First-principles data

Crystal & Case & Method & Remark & Removal energy (at the easiest site found, with any ligands taken from the surface) [eV] \\
\hline
F-exchanged Ge(100)-(2×1):Cl (one Cl per dimer atom) with 6.3 Cl per nm² converted to F & removal of one surface atom as GeF4(g), 1.28 nm² cell & RPBE//r2SCAN+rVV10 & not checked against measurements; an upper bound & 2.51 \\